formula; space group; method; theoretical energy gap [eV]
K2Ti(OH)6; R-3; DFT-r2SCAN; 4.02
Mg2NbN3; C2/c; G0W0 with spin-orbit coupling; 2.57